(Sr, Zr) co-substituted perovskite BaTiO3 (4 Sr on Ba sites and 4 Zr on Ti sites per 8 formula units), one SQS realization, zero-stress geometry, s.g. P1, a ≤ b ≤ c in pseudocubic notation
functional: DFT-LDA
remark: not checked against measurements
lattice constant a: 3.990 Å
lattice constant b: 4.021 Å
lattice constant c: 4.021 Å
volume per formula unit: 64.50 Å³
mean bond angle at the anions that join octahedra: 166.8 degrees
largest deviation of a cell angle from 90°: 0.1 degrees

AlN in the layered hexagonal phase constrained flat, with anion-site O at 6.25% and compensating cation vacancies at 2.08% of cation sites, clamped to the wurtzite phase's (0001) plane at -1% biaxial strain, Al47N45O3 cell
functional: r²SCAN+rVV10
remark: not checked against measurements
lattice constant a: 3.073 Å
lattice constant c: 4.436 Å

cubic zinc-blende ZnO with 16.7% of the cations substituted by Na and 16.7% by Y, 0 GPa, Zn32Na8Y8O48 quasirandom supercell, single configuration
functional: r²SCAN
remark: not checked against measurements
lattice constant a: 4.721 Å

ZrO2 (polar orthorhombic, Pca2_1) co-doped with La on 6.25% and Sc on 6.25% of cation sites, with charge-compensating vacancies on 3.12% of the O sublattice, 0 GPa, Zr28La2Sc2O62 quasirandom supercell, single configuration
functional: r²SCAN+rVV10
remark: not checked against measurements; a more distorted form of the stress-free polar phase is lower
lattice constant a: 5.286 Å
lattice constant b: 5.086 Å
lattice constant c: 5.139 Å